DFT results

Mn₅Fe (Cmmm) was studied in hybrid DFT (HSE06), where its magnetic moment equals 3.97 μB per atom.
Rb₂NaHoF₆ (I4/m) was studied in r²SCAN+SOC, where its largest atomic spin magnetic moment equals 3.818 μB and its maximum absolute site-resolved orbital moment m_orb equals 0.954 μB.